Simulation summary

compound  space group  system  method  workfunction [eV]
(100) Ti3Ge surface  #63  d_slab = 9.0 Å  HSE06  2.97